DFT results

With WC, we obtain for Ba2BiBr (space group R-3m) a calculated direct gap E_g,dir of 0.814 eV. With DFT (LDA), we obtain for C14H24Sn2 (space group C2/m) a calculated direct gap E_g,dir of 4.501 eV.